DFT results

compound  space group  functional  result
La2Ga3Al5  P-4m2  r2SCAN  volume per atom 20.7 A^3/atom
monoclinic C10H16N4O5  C2/c  r2SCAN+rVV10  ΔH_f -0.43 eV atom⁻¹
triclinic CuMn2CrO6  P1  r2SCAN+U  O 2p PDOS per atom integrated over occupied states 5.0; occupied O 2p band center relative to the valence band maximum -4.16 eV
LuPd3  Pm-3m  r2SCAN  free-carrier plasma frequency 4.81 eV; square root of the mean-square Fermi velocity 5.22 ×10⁵ m/s; ρ_0λ product 13.5 ×10⁻¹⁶ Ω m²
trigonal Pb2TeBr2  P-3m1  r2SCAN+rVV10  average electron effective mass 0.30 mₑ
cubic Ag3ZrF8  Pm-3m  r2SCAN  L* value 33; CIELAB a* (+ red, − green) -1; colour coordinate b* -6; C* (CIELAB color) 6
Tl3CeTe3  P21/m  r2SCAN+rVV10  Te 5s PDOS per atom integrated over occupied states 1.7; occupied Te 5s band center relative to the valence band maximum -10.79 eV; Te 5p PDOS per atom integrated over occupied states 4.4; occupied Te 5p band center relative to the valence band maximum -2.16 eV
tetragonal SrAu2GaAl  P4/nmm  r2SCAN  average volume of strontium atoms by Bader partitioning 18.7 Å³; average volume of gold atoms by Bader partitioning 30.5 Å³; average volume of gallium atoms by Bader partitioning 17.5 Å³; average volume of aluminum atoms by Bader partitioning 9.5 Å³